| compound | space group | functional | remark | result |
|---|---|---|---|---|
| Ca₂AgGa₅ | Cmcm, #63 | GGA-PBEsol | - | lowest zone-center optical phonon frequency (negative if imaginary) 48.30 1/cm |
| Au₁₃Cu₂ | P1̄, #2 | EAM (force field) | - | lowest zone-center optical phonon frequency (negative if imaginary) 31.53 1/cm |
| Co₃Ni₈ | C2/m, #12 | GGA-PBEsol | - | lowest zone-center optical phonon frequency (negative if imaginary) 121.8 1/cm |
| Co₅Al | P6̄2m, #189 | EAM (force field) | - | lowest zone-center optical phonon frequency (negative if imaginary) 133.0 1/cm |
| Pt₃Pd | P6₃/mmc, #194 | EAM (force field) | - | lowest zone-center optical phonon frequency (negative if imaginary) 69.13 1/cm |
| HfZrMoZn | F-43m | GGA-PBEsol | - | lowest zone-center optical phonon frequency (negative if imaginary) 147.9 1/cm |
| Sr₂CuGe₂ | C2/m, #12 | PET-OMat-S (machine-learned potential) | - | lowest zone-center optical phonon frequency (negative if imaginary) 59.57 1/cm |
| SrB₂C₂ | P4/mbm, #127 | GGA-PBEsol | - | lowest zone-center optical phonon frequency (negative if imaginary) 125.8 1/cm |
| Zr₂CSi | Pmn2₁, #31 | PET-OMat-S (machine-learned potential) | doubtful: it relaxed to a cell whose proportions differ from the given one's by over 8% | lowest zone-center optical phonon frequency (negative if imaginary) 100.2 1/cm |
| Zr₃Au₂Zn₄ | C2/m, #12 | PET-OMat-S (machine-learned potential) | - | lowest zone-center optical phonon frequency (negative if imaginary) 74.60 1/cm |
| YScPt₂ | Fm3̄m, #225 | GGA-PBEsol | - | lowest zone-center optical phonon frequency (negative if imaginary) 48.52 1/cm |
| SrMgPd₄Sn₂ | R3̄m, #166 | GGA-PBEsol | - | lowest zone-center optical phonon frequency (negative if imaginary) 55.31 1/cm |
| NbIr₂ | I4₁/amd, #141 | PET-OMat-S (machine-learned potential) | - | lowest zone-center optical phonon frequency (negative if imaginary) 56.49 1/cm |
| GaSBr | Pmn2₁, #31 | MACE-MPA-0+D3(BJ) (machine-learned potential) | - | lowest zone-center optical phonon frequency (negative if imaginary) 44.51 1/cm |
| SiBiTe₃ | P3̄1m, #162 | SevenNet-0+D3(BJ) (machine-learned potential) | - | lowest zone-center optical phonon frequency (negative if imaginary) 26.91 1/cm |
| BaCa₄Zn | P4/mmm, #123 | GGA-PBEsol | - | lowest zone-center optical phonon frequency (negative if imaginary) 35.76 1/cm |
| Rb₂KTcO₄ | I4̄, #82 | SevenNet-l3i5 (machine-learned potential) | - | lowest zone-center optical phonon frequency (negative if imaginary) 51.06 1/cm |
| SrAgCu2 | R3m | PET-MAD-S 1.6 (machine-learned potential) | - | lowest zone-center optical phonon frequency (negative if imaginary) 78.25 1/cm |
| RbInPo | Cmcm, #63 | PET-MAD-S 1.6 (machine-learned potential) | - | lowest zone-center optical phonon frequency (negative if imaginary) 31.01 1/cm |
| PtSbSe | P3m1, #156 | PET-OMat-S (machine-learned potential) | - | lowest zone-center optical phonon frequency (negative if imaginary) 100.5 1/cm |
| SrRhAuGa₂ | P4/nmm, #129 | GGA-PBEsol | - | lowest zone-center optical phonon frequency (negative if imaginary) 52.34 1/cm |
| KCaBiI₆ | P312, #149 | PET-OMAD-S (machine-learned potential) | - | lowest zone-center optical phonon frequency (negative if imaginary) 27.19 1/cm |
| AgCu₉ | P4/mmm, #123 | PET-OMAD-S (machine-learned potential) | - | lowest zone-center optical phonon frequency (negative if imaginary) 54.50 1/cm |
| CoCu6Al | R-3m | r2SCAN meta-GGA | - | lowest zone-center optical phonon frequency (negative if imaginary) 100.1 1/cm |
| Hf₃Zr₆N | Cmc2₁, #36 | SevenNet-0 (machine-learned potential) | - | lowest zone-center optical phonon frequency (negative if imaginary) 33.31 1/cm |
| Hf₅Pd₃ | P4/mmm, #123 | MACE-MPA-0 (machine-learned potential) | - | lowest zone-center optical phonon frequency (negative if imaginary) 46.20 1/cm |
| Zr₂TiS₆ | C2/m, #12 | PET-MAD-S 1.6+D3(BJ) (machine-learned potential) | - | lowest zone-center optical phonon frequency (negative if imaginary) 64.21 1/cm |
| Ag₃Al₅ | P4/mmm, #123 | EAM (force field) | - | lowest zone-center optical phonon frequency (negative if imaginary) 54.85 1/cm |
| Li₂RaSnSe₄ | I4̄2m, #121 | GGA-PBEsol | - | lowest zone-center optical phonon frequency (negative if imaginary) 52.67 1/cm; ε∞ (isotropic average) 6.010; direction-averaged n(0) 2.451 |
| RbKMgH₄ | I4mm, #107 | GGA-PBEsol | - | lowest zone-center optical phonon frequency (negative if imaginary) 94.59 1/cm |
| Mg₃Zn₉Al₂ | Immm, #71 | GGA-PBEsol | - | lowest zone-center optical phonon frequency (negative if imaginary) 34.91 1/cm |
| LaH₂I | R3̄m, #166 | SevenNet-0+D3(BJ) (machine-learned potential) | - | lowest zone-center optical phonon frequency (negative if imaginary) 27.22 1/cm |